ferroelectric lithium tantalate in R3c, gallium-for-tantalum substitution ($\mathrm{Ga_{Ta}}$)
functional: HSE06
displacement of the Ga atom from the lattice site (charge +3): 0.95 Å
distance from the Ga atom to its nearest neighbour, O (charge +2): 1.80 Å
displacement of the Ga atom from the lattice site (charge +2): 0.67 Å